Simulation summary

Crystal & System & Method & Remark & Result \\
\hline
single Sb atom on suspended monolayer h-BN with a six-atom nanopore (one ring missing), 6 rim atoms each saturated by one H & at the highest point of the minimum-energy path through the sheet & r2SCAN+rVV10 & - & distance from the sheet's mid-plane 0.91 angstrom; Bader charge on the Sb atom 0.33 e; Hirshfeld magnetic moment of Sb 0.78 μ_B; spin moment of the whole cell (N↑ − N↓) 1 μ_B; shortest Sb-B distance 2.31 angstrom; deformation energy of the sheet 2.70 eV \\
one Fe atom on suspended graphene with a hexa-vacancy comprising one hexagonal ring & at its adsorption site & r2SCAN+rVV10 & this method missed its lab check & distance from the sheet's mid-plane 0.00 angstrom \\
atomic neon (one atom) on free-standing pristine ML 1H-MoSe₂ & bound by physisorption & r2SCAN+rVV10 & - & distance from the midplane of the sheet 4.63 angstrom; Ne Bader charge -0.01 e; minimum guest-to-sheet neon–selenium distance r_min 3.51 angstrom; maximum atomic displacement in the sheet 0.00 angstrom; magnetic moment from the integrated net spin density 0.00 μ_B \\
atomic Ar (one atom) on free-standing graphene with a single-ring hexavacancy lined by 6 O atoms in place of its rim carbons & bound by physisorption & r2SCAN+rVV10 & - & distance from the midplane of the sheet 1.99 angstrom; in-plane distance from the defect centre 0.02 angstrom; Ar Bader charge 0.00 e; minimum guest-to-sheet argon–oxygen distance r_min 3.44 angstrom; maximum atomic displacement in the sheet 0.01 angstrom; magnetic moment from the integrated net spin density 0.00 μ_B \\
single magnesium adatom on suspended monolayer PtSe₂ (1T polytype) without defects & at its adsorption site & r2SCAN+rVV10 & this method missed its lab check & distance from the sheet's mid-plane 2.70 angstrom \\
one Ca atom on suspended single-layer 1H-TaS₂ with two vertically aligned S vacancies, one per face & at its adsorption site & rev-vdW-DF2 & the same calculation in r2SCAN+rVV10 missed its lab check & distance from the sheet's mid-plane 2.73 angstrom \\
single Li atom on free-standing graphene with a single C vacancy (biaxial tension, 6%) & at the highest point of the minimum-energy path through the sheet & r2SCAN+rVV10 & - & distance from the sheet's mid-plane 0.00 angstrom; Bader charge on the Li atom 0.84 e; Hirshfeld magnetic moment of Li 0.15 μ_B; spin moment of the whole cell (N↑ − N↓) 3 μ_B; shortest Li-C distance 1.85 angstrom; deformation energy of the sheet 0.33 eV \\
one palladium atom on an unsupported 1T-PtS₂ monolayer with two sulfur vacancies, one on each side, at the closest possible distance & at the highest point of the minimum-energy path through the sheet & r2SCAN+rVV10 & - & distance from the sheet's mid-plane 0.58 angstrom; Bader charge on the Pd atom 0.30 e; Hirshfeld magnetic moment of Pd 0.00 μ_B; spin moment of the whole cell (N↑ − N↓) 0 μ_B; shortest Pd-S distance 2.28 angstrom; shortest Pd-Pt distance 2.53 angstrom \\